{"compound": "SrBiBS4", "space_group": "P-1, no. 2", "system": "neutral Sr vacancy, 28-atom cell", "method": "DFT (r2SCAN)", "mean radial shift ⟨Δr⟩ of the defect's first neighbours (negative if inward) [angstrom]": 0.010, "largest atomic shift in the host crystal [angstrom]": 0.899}
{"compound": "Ru2RhCo5", "space_group": "P3m1, no. 156", "system": "Fe substituting for Ru (site 1 of 2), 25% Fe", "method": "hybrid DFT (HSE06)", "DOS within ~0.4 eV of EF [states/eV per atom]": 0.395, "spin polarization near the Fermi level [%]": -23.45, "total magnetic moment per cell [μB]": 28.13, "maximum site-projected spin moment [μB]": 3.262}